Task: estimate the AM05 result for delta-AuSn [P63/mmc] (remark: doubtful: it includes the strain energy of another functional's geometry).
Answer: ΔH_f -0.19 eV per atom
Experimentally, AuSn (P63/mmc) has a formation enthalpy of -30.5 kJ/mol (hexagonal, 298 K).

Task: estimate the GGA-PBEsol result for trigonal InAl5AsSb5 [P3m1, no. 156] (+3% (11-20) biaxial strain, out-of-plane dimension fixed).
Answer: E_strain 19.80 meV per atom and mean in-plane normal stress in the tension-positive convention 3.423 GPa

Task: estimate the MACE-MPA-0 (machine-learned potential) result for InAl2BAs4 [R3m].
Answer: compression modulus 71 GPa

Task: estimate the HISS+SOC result for tetragonal LuSc3S4F4 [I4mm, no. 107] (+1.5% (110) biaxial strain).
Answer: computed energy gap 2.10 eV